Ta2WNi (P4/mmm) | PBEsol | bulk modulus K: 238 GPa
Ga3NPSb (P3m1) | HSE06 | bulk modulus K: 81 GPa